Relaxed structures from a DFT study of In on Ga's site at the perfect basal screw dislocation in GaN (P63mc)

They can include metastable forms and reference structures, such as a clean host or a free molecule. Learned potentials proposed many of the starting structures, and made any amorphous part.

The defect in the perfect supercell (Ga287InN288, charge +2), relaxed in r2SCAN:
576
Lattice="16.5425 -15.5511 0 16.5425 15.5511 0 0 0 12.7345" pbc="T T T"
N 18.381 -13.448 0
Ga 14.705 -12.963 0.001
N 14.705 -11.009 -0.001
N 20.231 -10.981 0
Ga 18.381 -10.369 -0.001
N 12.866 -8.419 0
N 18.381 -8.414 0
N 23.895 -8.418 0.001
Ga 9.192 -7.782 0.001
Ga 14.703 -7.774 0.001
Ga 20.219 -7.778 0.001
N 9.193 -5.829 0
N 14.704 -5.823 0
N 20.219 -5.825 0
N 25.732 -5.828 0
Ga 7.354 -5.192 -0.001
Ga 12.866 -5.187 -0.001
Ga 18.38 -5.187 -0.001
Ga 23.895 -5.187 -0.001
N 7.356 -3.239 0
N 12.868 -3.235 0
N 18.381 -3.234 0
N 23.893 -3.235 0
N 29.404 -3.238 0
Ga 3.71 -2.629 0.001
Ga 9.195 -2.598 0.001
Ga 14.706 -2.596 0.001
Ga 20.218 -2.596 0.001
Ga 25.731 -2.597 0.001
N 3.833 -0.698 0
N 9.201 -0.646 0
N 14.707 -0.644 0
N 20.218 -0.644 0
N 25.729 -0.645 0
N 31.245 -0.646 -0.001
In 1.84 -0.012 -0.001
Ga 7.365 -0.008 -0.001
Ga 12.87 -0.005 -0.001
Ga 18.381 -0.005 -0.001
Ga 23.892 -0.005 -0.001
N 7.355 1.946 0
N 12.868 1.947 0
N 18.381 1.947 0
N 23.894 1.947 0
N 29.408 1.947 0
Ga 3.698 2.625 0.001
Ga 9.194 2.586 0.001
Ga 14.706 2.586 0.001
Ga 20.219 2.586 0.001
Ga 25.732 2.586 0.001
N 9.191 4.539 0
N 14.705 4.539 0
N 20.219 4.539 0
N 25.733 4.539 0
Ga 7.354 5.18 -0.001
Ga 12.866 5.176 -0.001
Ga 18.381 5.177 -0.001
Ga 23.895 5.176 -0.001
N 12.864 7.128 0
N 18.381 7.13 0
N 23.897 7.128 0
Ga 9.191 7.771 0.001
Ga 14.703 7.764 0.001
Ga 20.219 7.769 0.001
N 14.699 9.714 0
N 20.219 9.724 0
Ga 12.864 10.36 -0.001
Ga 18.381 10.368 -0.001
N 18.382 12.335 0
Ga 14.701 12.949 0.001
N 15.622 -13.602 1.594
Ga 17.451 -12.926 1.61
N 11.947 -11.011 1.591
N 17.455 -10.981 1.602
Ga 15.617 -10.36 1.592
Ga 21.143 -10.36 1.595
N 10.11 -8.42 1.592
N 15.62 -8.41 1.592
N 21.14 -8.41 1.595
Ga 11.948 -7.78 1.593
Ga 17.462 -7.777 1.593
Ga 22.978 -7.777 1.594
N 6.439 -5.834 1.592
N 11.949 -5.828 1.591
N 17.462 -5.825 1.592
N 22.976 -5.825 1.592
Ga 10.111 -5.19 1.591
Ga 15.624 -5.187 1.591
Ga 21.137 -5.187 1.591
Ga 26.65 -5.189 1.591
N 4.607 -3.253 1.604
N 10.113 -3.237 1.592
N 15.624 -3.234 1.592
N 21.137 -3.234 1.592
N 26.649 -3.237 1.592
Ga 6.443 -2.601 1.597
Ga 11.95 -2.597 1.593
Ga 17.462 -2.596 1.593
Ga 22.975 -2.596 1.593
Ga 28.487 -2.599 1.593
N 6.469 -0.649 1.605
N 11.953 -0.644 1.592
N 17.462 -0.644 1.591
N 22.974 -0.644 1.591
N 28.484 -0.645 1.591
Ga 4.639 -0.008 1.606
Ga 10.116 -0.006 1.592
Ga 15.625 -0.005 1.591
Ga 21.136 -0.005 1.591
Ga 26.647 -0.006 1.59
Ga 32.13 -0.007 1.616
N 4.6 1.948 1.592
N 10.112 1.947 1.593
N 15.624 1.947 1.592
N 21.137 1.948 1.592
N 26.65 1.947 1.592
Ga 6.44 2.589 1.595
Ga 11.95 2.586 1.593
Ga 17.462 2.586 1.592
Ga 22.975 2.586 1.593
Ga 28.488 2.587 1.592
N 6.436 4.541 1.593
N 11.948 4.538 1.592
N 17.462 4.538 1.591
N 22.976 4.539 1.591
Ga 10.11 5.178 1.591
Ga 15.624 5.177 1.591
Ga 21.138 5.177 1.59
Ga 26.651 5.178 1.591
N 10.109 7.131 1.592
N 15.624 7.13 1.593
N 21.139 7.13 1.591
Ga 11.947 7.769 1.593
Ga 17.462 7.769 1.592
Ga 22.979 7.766 1.593
N 11.945 9.721 1.592
N 17.461 9.724 1.591
Ga 15.616 10.35 1.591
Ga 21.143 10.35 1.596
N 15.607 12.298 1.594
Ga 17.445 12.922 1.62
N 0.84 -0.698 1.723
N 18.38 -13.602 3.184
Ga 14.7 -12.962 3.187
N 14.702 -11.01 3.184
N 20.219 -11.009 3.183
Ga 12.864 -10.372 3.183
Ga 18.382 -10.36 3.188
N 12.866 -8.419 3.184
N 18.383 -8.41 3.186
N 23.895 -8.419 3.185
Ga 9.192 -7.782 3.185
Ga 14.704 -7.777 3.186
Ga 20.22 -7.774 3.187
N 9.193 -5.83 3.184
N 14.705 -5.825 3.184
N 20.219 -5.823 3.184
N 25.732 -5.828 3.184
Ga 7.355 -5.192 3.184
Ga 12.867 -5.188 3.183
Ga 18.38 -5.186 3.183
Ga 23.894 -5.188 3.183
N 7.36 -3.24 3.188
N 12.868 -3.236 3.184
N 18.381 -3.234 3.184
N 23.893 -3.235 3.184
N 29.401 -3.24 3.186
Ga 3.678 -2.603 3.185
Ga 9.197 -2.598 3.186
Ga 14.707 -2.596 3.185
Ga 20.218 -2.596 3.184
Ga 25.73 -2.597 3.185
N 3.677 -0.646 3.182
N 9.205 -0.646 3.188
N 14.707 -0.644 3.183
N 20.218 -0.644 3.183
N 25.729 -0.645 3.183
N 31.217 -0.649 3.202
Ga 1.832 -0.007 3.22
Ga 7.371 -0.005 3.192
Ga 12.87 -0.005 3.183
Ga 18.381 -0.005 3.182
Ga 23.891 -0.005 3.182
Ga 29.39 -0.005 3.19
N 7.357 1.948 3.187
N 12.868 1.947 3.184
N 18.381 1.948 3.184
N 23.893 1.947 3.184
N 29.404 1.948 3.185
Ga 3.677 2.588 3.184
Ga 9.195 2.588 3.186
Ga 14.706 2.586 3.184
Ga 20.219 2.586 3.184
Ga 25.731 2.586 3.184
N 9.192 4.54 3.184
N 14.705 4.538 3.183
N 20.219 4.539 3.183
N 25.733 4.539 3.183
Ga 7.354 5.18 3.184
Ga 12.866 5.177 3.183
Ga 18.38 5.177 3.182
Ga 23.894 5.177 3.183
N 12.865 7.129 3.184
N 18.38 7.129 3.184
N 23.896 7.129 3.185
Ga 9.191 7.77 3.185
Ga 14.704 7.766 3.186
Ga 20.22 7.764 3.186
N 14.701 9.717 3.186
N 20.221 9.714 3.186
Ga 18.384 10.35 3.188
Ga 12.863 10.359 3.184
N 18.387 12.297 3.196
Ga 14.696 12.95 3.188
N 15.622 -13.605 4.776
Ga 17.461 -12.961 4.779
N 11.946 -11.011 4.776
N 17.461 -11.009 4.776
Ga 15.623 -10.37 4.775
Ga 21.138 -10.371 4.775
N 10.11 -8.42 4.776
N 15.624 -8.418 4.775
N 21.138 -8.418 4.776
Ga 11.948 -7.781 4.777
Ga 17.462 -7.776 4.778
Ga 22.976 -7.78 4.777
N 6.435 -5.83 4.776
N 11.949 -5.828 4.775
N 17.462 -5.824 4.776
N 22.975 -5.827 4.775
Ga 10.111 -5.19 4.775
Ga 15.624 -5.186 4.775
Ga 21.137 -5.186 4.775
Ga 26.649 -5.19 4.775
N 4.599 -3.238 4.777
N 10.114 -3.238 4.777
N 15.625 -3.234 4.776
N 21.137 -3.234 4.776
N 26.647 -3.238 4.776
Ga 6.437 -2.599 4.777
Ga 11.951 -2.597 4.777
Ga 17.463 -2.596 4.776
Ga 22.974 -2.596 4.776
Ga 28.484 -2.599 4.778
N 0.912 -0.65 4.798
N 6.438 -0.646 4.776
N 11.954 -0.645 4.777
N 17.463 -0.644 4.775
N 22.973 -0.644 4.774
N 28.476 -0.646 4.78
Ga 4.6 -0.007 4.775
Ga 10.118 -0.005 4.777
Ga 15.626 -0.005 4.774
Ga 21.136 -0.005 4.774
Ga 26.642 -0.005 4.776
Ga 32.159 -0.009 4.779
N 4.596 1.947 4.775
N 10.113 1.948 4.777
N 15.625 1.947 4.775
N 21.137 1.947 4.775
N 26.648 1.948 4.776
Ga 6.435 2.587 4.777
Ga 11.95 2.587 4.777
Ga 17.463 2.586 4.776
Ga 22.975 2.586 4.776
Ga 28.486 2.588 4.777
N 6.434 4.54 4.775
N 11.948 4.539 4.776
N 17.462 4.538 4.775
N 22.976 4.538 4.775
Ga 10.11 5.178 4.775
Ga 15.624 5.176 4.775
Ga 21.138 5.176 4.775
Ga 26.65 5.178 4.775
N 10.109 7.131 4.776
N 15.623 7.128 4.777
N 21.139 7.127 4.777
Ga 11.947 7.769 4.777
Ga 17.461 7.765 4.777
Ga 22.977 7.768 4.777
N 11.945 9.721 4.776
N 17.459 9.716 4.777
Ga 15.622 10.358 4.775
Ga 21.139 10.359 4.776
N 15.622 12.311 4.776
Ga 17.461 12.949 4.781
N 18.382 -13.602 6.367
Ga 14.702 -12.965 6.368
N 14.704 -11.012 6.367
N 20.219 -11.011 6.367
Ga 12.866 -10.372 6.366
Ga 18.381 -10.37 6.366
N 12.867 -8.42 6.367
N 18.381 -8.418 6.367
N 23.895 -8.42 6.368
Ga 9.191 -7.781 6.368
Ga 14.705 -7.779 6.368
Ga 20.219 -7.779 6.368
N 9.192 -5.829 6.367
N 14.705 -5.827 6.367
N 20.219 -5.826 6.367
N 25.731 -5.829 6.367
Ga 7.354 -5.19 6.366
Ga 12.868 -5.189 6.366
Ga 18.381 -5.186 6.366
Ga 23.893 -5.189 6.366
N 7.356 -3.238 6.368
N 12.87 -3.236 6.367
N 18.381 -3.234 6.367
N 23.891 -3.237 6.368
N 29.405 -3.238 6.367
Ga 3.678 -2.6 6.368
Ga 9.194 -2.598 6.368
Ga 14.707 -2.596 6.368
Ga 20.219 -2.595 6.368
Ga 25.728 -2.598 6.368
N 3.679 -0.646 6.367
N 9.195 -0.645 6.367
N 14.709 -0.644 6.367
N 20.218 -0.643 6.367
N 25.724 -0.645 6.367
N 31.237 -0.647 6.367
Ga 1.84 -0.004 6.366
Ga 7.356 -0.006 6.366
Ga 12.872 -0.005 6.366
Ga 18.381 -0.005 6.366
Ga 23.888 -0.005 6.366
Ga 29.4 -0.006 6.366
N 7.354 1.947 6.368
N 12.869 1.947 6.367
N 18.381 1.947 6.367
N 23.892 1.947 6.367
N 29.406 1.947 6.367
Ga 3.678 2.587 6.368
Ga 9.193 2.587 6.368
Ga 14.707 2.586 6.368
Ga 20.219 2.585 6.368
Ga 25.73 2.587 6.368
N 9.191 4.539 6.367
N 14.705 4.538 6.367
N 20.219 4.537 6.367
N 25.732 4.539 6.367
Ga 7.353 5.179 6.367
Ga 12.867 5.178 6.366
Ga 18.381 5.176 6.366
Ga 23.894 5.178 6.366
N 12.866 7.13 6.368
N 18.382 7.127 6.367
N 23.896 7.13 6.367
Ga 9.19 7.77 6.368
Ga 14.704 7.768 6.368
Ga 20.22 7.767 6.368
N 14.703 9.721 6.367
N 20.22 9.72 6.367
Ga 12.864 10.36 6.366
Ga 18.381 10.356 6.366
N 18.383 12.308 6.368
Ga 14.701 12.952 6.368
N 0.912 -0.65 7.936
N 15.622 -13.605 7.959
Ga 17.46 -12.961 7.958
N 11.946 -11.011 7.958
N 17.461 -11.009 7.957
Ga 15.622 -10.37 7.957
Ga 21.138 -10.371 7.958
N 10.11 -8.42 7.959
N 15.624 -8.418 7.959
N 21.138 -8.418 7.959
Ga 11.948 -7.781 7.959
Ga 17.462 -7.776 7.959
Ga 22.976 -7.78 7.96
N 6.435 -5.83 7.958
N 11.949 -5.828 7.958
N 17.462 -5.824 7.958
N 22.975 -5.827 7.959
Ga 10.111 -5.19 7.957
Ga 15.624 -5.186 7.957
Ga 21.137 -5.186 7.958
Ga 26.649 -5.19 7.958
N 4.599 -3.238 7.958
N 10.114 -3.237 7.958
N 15.625 -3.234 7.959
N 21.137 -3.235 7.959
N 26.647 -3.238 7.959
Ga 6.437 -2.599 7.96
Ga 11.951 -2.597 7.959
Ga 17.463 -2.596 7.96
Ga 22.974 -2.596 7.96
Ga 28.484 -2.599 7.958
N 6.438 -0.646 7.958
N 11.954 -0.645 7.957
N 17.463 -0.643 7.959
N 22.973 -0.644 7.959
N 28.475 -0.646 7.954
Ga 4.599 -0.007 7.957
Ga 10.118 -0.005 7.955
Ga 15.626 -0.005 7.958
Ga 21.136 -0.005 7.959
Ga 26.642 -0.005 7.956
Ga 32.159 -0.009 7.953
N 4.596 1.947 7.96
N 10.113 1.948 7.958
N 15.625 1.947 7.96
N 21.137 1.947 7.96
N 26.648 1.947 7.958
Ga 6.435 2.587 7.96
Ga 11.95 2.587 7.96
Ga 17.463 2.586 7.96
Ga 22.975 2.586 7.96
Ga 28.486 2.588 7.958
N 6.434 4.54 7.959
N 11.948 4.539 7.958
N 17.462 4.538 7.959
N 22.976 4.538 7.959
Ga 10.11 5.178 7.958
Ga 15.624 5.176 7.958
Ga 21.138 5.176 7.958
Ga 26.65 5.178 7.958
N 10.109 7.131 7.959
N 15.623 7.127 7.958
N 21.139 7.127 7.958
Ga 11.947 7.769 7.96
Ga 17.461 7.765 7.959
Ga 22.977 7.768 7.96
N 11.945 9.721 7.958
N 17.459 9.716 7.957
Ga 15.622 10.358 7.958
Ga 21.139 10.359 7.957
N 15.622 12.311 7.959
Ga 17.461 12.949 7.955
Ga 14.699 -12.963 9.549
N 14.702 -11.01 9.549
Ga 12.864 -10.372 9.549
Ga 18.382 -10.36 9.544
N 18.382 -8.41 9.549
N 9.193 -5.83 9.55
N 14.705 -5.825 9.55
Ga 7.355 -5.192 9.549
Ga 12.867 -5.188 9.55
Ga 18.38 -5.186 9.55
Ga 23.894 -5.188 9.55
N 7.359 -3.24 9.547
N 29.401 -3.24 9.549
Ga 9.197 -2.598 9.55
N 9.204 -0.646 9.546
N 31.216 -0.649 9.531
Ga 1.832 -0.007 9.513
Ga 7.37 -0.005 9.541
Ga 12.87 -0.005 9.549
Ga 29.39 -0.005 9.542
N 7.357 1.948 9.549
N 29.404 1.948 9.55
Ga 7.354 5.18 9.549
Ga 23.894 5.177 9.55
N 14.701 9.717 9.548
N 20.221 9.714 9.547
Ga 18.384 10.35 9.544
Ga 12.863 10.359 9.549
N 18.387 12.297 9.539
Ga 14.696 12.95 9.548
N 18.379 -13.602 9.55
N 20.218 -11.009 9.552
N 12.866 -8.419 9.55
N 23.895 -8.419 9.551
Ga 9.192 -7.782 9.551
Ga 14.704 -7.777 9.55
Ga 20.22 -7.774 9.55
N 20.219 -5.823 9.55
N 25.732 -5.828 9.551
N 12.868 -3.236 9.551
N 18.381 -3.234 9.551
N 23.893 -3.236 9.551
Ga 3.678 -2.602 9.551
Ga 14.707 -2.596 9.552
Ga 20.218 -2.596 9.552
Ga 25.73 -2.597 9.552
N 3.677 -0.646 9.552
N 14.707 -0.644 9.55
N 20.218 -0.644 9.551
N 25.729 -0.645 9.551
Ga 18.381 -0.005 9.55
Ga 23.891 -0.005 9.55
N 12.868 1.947 9.551
N 18.381 1.948 9.551
N 23.893 1.947 9.551
Ga 3.677 2.588 9.553
Ga 9.195 2.588 9.551
Ga 14.706 2.586 9.552
Ga 20.219 2.586 9.552
Ga 25.731 2.586 9.552
N 9.192 4.54 9.55
N 14.705 4.538 9.551
N 20.219 4.539 9.551
N 25.733 4.539 9.55
Ga 12.866 5.177 9.55
Ga 18.38 5.177 9.55
N 12.865 7.129 9.551
N 18.38 7.129 9.552
N 23.896 7.129 9.55
Ga 9.191 7.77 9.552
Ga 14.704 7.766 9.55
Ga 20.22 7.764 9.55
N 0.84 -0.698 11.012
N 15.622 -13.603 11.14
Ga 17.451 -12.926 11.126
N 11.947 -11.011 11.142
N 17.455 -10.981 11.132
Ga 15.617 -10.36 11.139
Ga 21.143 -10.36 11.137
N 10.11 -8.42 11.143
N 15.62 -8.41 11.143
N 21.14 -8.41 11.14
Ga 11.948 -7.78 11.143
Ga 17.462 -7.777 11.144
Ga 22.978 -7.777 11.143
N 6.439 -5.834 11.142
N 11.949 -5.828 11.142
N 17.462 -5.825 11.142
N 22.976 -5.825 11.143
Ga 10.111 -5.19 11.141
Ga 15.624 -5.187 11.141
Ga 21.137 -5.187 11.142
Ga 26.65 -5.189 11.142
N 4.607 -3.253 11.131
N 10.113 -3.237 11.142
N 15.624 -3.234 11.143
N 21.137 -3.234 11.143
N 26.649 -3.237 11.143
Ga 6.443 -2.601 11.14
Ga 11.95 -2.597 11.143
Ga 17.462 -2.596 11.144
Ga 22.975 -2.596 11.144
Ga 28.487 -2.599 11.143
N 6.468 -0.649 11.13
N 11.953 -0.644 11.142
N 17.462 -0.643 11.142
N 22.974 -0.644 11.143
N 28.484 -0.645 11.142
Ga 4.638 -0.007 11.126
Ga 10.116 -0.006 11.141
Ga 15.625 -0.005 11.142
Ga 21.136 -0.005 11.142
Ga 26.647 -0.005 11.142
Ga 32.13 -0.008 11.115
N 4.6 1.948 11.144
N 10.112 1.947 11.143
N 15.624 1.948 11.143
N 21.137 1.948 11.143
N 26.65 1.947 11.143
Ga 6.44 2.589 11.142
Ga 11.95 2.586 11.143
Ga 17.462 2.586 11.144
Ga 22.975 2.586 11.144
Ga 28.488 2.587 11.144
N 6.436 4.541 11.142
N 11.948 4.538 11.142
N 17.462 4.538 11.143
N 22.976 4.539 11.142
Ga 10.11 5.178 11.142
Ga 15.624 5.177 11.142
Ga 21.138 5.177 11.142
Ga 26.651 5.178 11.142
N 10.109 7.131 11.143
N 15.624 7.13 11.142
N 21.139 7.13 11.144
Ga 11.947 7.769 11.144
Ga 17.462 7.769 11.144
Ga 22.979 7.766 11.143
N 11.945 9.721 11.142
N 17.461 9.724 11.143
Ga 15.616 10.35 11.141
Ga 21.143 10.35 11.136
N 15.607 12.298 11.14
Ga 17.445 12.922 11.117
Ga 12.866 -10.372 12.733
Ga 29.403 -0.007 12.733
